DFT results

RPBE predicts that Mn migration by the vacancy mechanism in Ni (Fm-3m) (path: the lowest for long-range travel, on Ni's site, paired with a vacancy of Ni) has a migration energy ΔE$_{m}$ of 1.04 eV.